Formula	Symmetry	Functional	Result
Sc6Pd7Al16	Fm-3m	r²SCAN	⟨q_Bader⟩(Sc) 1.35 e; ⟨q_Bader⟩(Pd) -3.54 e; ⟨q_Bader⟩(Al) 1.05 e
Zr4C2S	R-3m	r²SCAN	⟨q_Bader⟩(Zr) 1.46 e; ⟨q_Bader⟩(C) -2.22 e; ⟨q_Bader⟩(S) -1.39 e